Crystal & System & Functional & Remark & Result \\
\hline
OH-terminated amorphous Al2O3 (7.2 OH nm⁻²) & reaction MoCl5 → MoCl4* + Cl* at a full inhibitor layer of 1-octanethiol (bound by OctSH + OH* → C8H17S* + H2O; 4.5 per nm²), cell footprint 1.11 nm² & optB88-vdW//r2SCAN+rVV10 & not checked against measurements; from a constrained structure, not a true saddle; one patch of a glass that a learned potential made; the slab has a lower form & energy of the transition state with respect to the separated reactants 2.35 eV; reaction barrier from the adsorbed state 3.04 eV; ΔE‡ shift of the TS level by the inhibitor (inhibited − uninhibited, best site on each) 3.93 eV \\
F/α-cristobalite SiO2(101) at a coverage of 4.9 nm⁻² & etch step (*O)2SiF2 + HCl(g) → (*O)SiClF2 + *OH (HCl breaking the Si-O back bond; once the site has reacted with 1 HF), computational cell spanning 1.63 nm² in the surface plane & rev-vdW-DF2//r2SCAN+rVV10 & r2SCAN+rVV10 missed its lab check on barriers & activation energy Ea with respect to the adsorbed reactant state 1.33 eV; energy of the transition state with respect to the infinitely separated reactants 1.14 eV; backward barrier 0.80 eV; overall activation barrier ΔE‡ (largest uphill difference between any state and a subsequent one) 1.33 eV \\